Co-Ni-Pt compound Co2Ni3Pt4 [C2/m]
functional: r²SCAN
states at the Fermi level per eV per atom of its element (Co 3d): 0.91
states at the Fermi level per eV per atom of its element (Ni 3d): 0.83
states at the Fermi level per eV per atom of its element (Pt 5d): 0.42

O9 P3 W1 [Cc]
functional: r2SCAN+U
elastic constant (C46): 12.8 GPa